First-principles data

Formula; Space group; System; Theory; Result
Ni3CuAl6; P3m1; Ga dopant on an Al site (Ga_Al) (site 1 of 6), 4.17% Ga; mBEEF; density of electronic states g(E) within roughly 0.4 eV on either side of the Fermi level 0.221 states/eV per atom
Co3CuN; Pm-3m; C dopant on a N site (C_N), 1 in 8; GGA-PBEsol; "density of electronic states g(E) within roughly 0.4 eV on either side of the Fermi level 1.112 states/eV per atom; spin polarization near E_F -51.12 %; total magnetization of the cell 30.34 Bohr magnetons; highest spin magnetic moment among all atomic sites 1.282 Bohr magnetons"